{"formula": "galena (PbS)", "sg": "No. 225", "case": "P at the S position (P_S)", "xc": "r2SCAN+rVV10 with HSE06 band edges", "remark": "this method missed its lab check", "highest thermodynamically stable charge state [e]": 0.00, "lower limit of the stable charge states [e]": -1}